Task: estimate the r2SCAN ΔSCF on r2SCAN+rVV10 geometries result for a surface Ge atom (bonded to 3 Ge, and to Al of the adsorbate; 0.3 Å below the adsorbate-free surface's top heavy atom) beside reacted AlEt3 (split into C4H10Al (on Ge) and C2H5 (on Ge)) on bare Ge(100), with buckled dimers (p(2×2)) (coverage 0.78 per nm²) (remark: its lab check passed, but had no case like this; a 3p hole stands in for the 3d one; other products may be lower).
Answer: binding energy E$_b$ of the germanium 3d5/2 level with respect to the vacuum level of the surface without adsorbates (calibrated to one measured line) 33.58 eV, Ge 3d5/2 core-level shift with respect to the substrate line -0.22 eV, Ge 3d5/2 BE shift from the substrate line (initial-state part only) -0.26 eV and final-state contribution to the Ge 3d5/2 core-level shift relative to the substrate peak 0.04 eV

Q: What does HSE06 ΔSCF on r2SCAN+rVV10 geometries give for a surface Ge atom (bonded to 3 Si, and to B of the adsorbate; 0.4 Å below the adsorbate-free surface's top heavy atom) beside reacted BCl3 (split into BCl2 (on Ge) and Cl (on Si)) on uncovered (100) face of Si$_{0.5}$Ge$_{0.5}$, reconstructed into asymmetric dimers with primitive (2×2) periodicity (0.82 nm⁻² coverage) (remark: its lab check passed, but had no case like this; one random arrangement of the alloy; a 3p hole stands in for the 3d one; other products may be lower)?
A: The binding energy E$_b$ of the germanium 3d5/2 level with respect to the vacuum level of the surface without adsorbates (calibrated to one measured line) is 34.06 eV and the Ge 3d5/2 core-level shift with respect to the substrate line is 0.12 eV.